DFT results

Compound  Space group  Functional  Total-energy difference E − E_Amm2 [meV per atom]
BaPbZr$_2$O$_6$  No. 123  MACE-MPA-0 (machine-learned potential)  21.34
rhombohedral BTO  No. 160  PBEsol  -0.28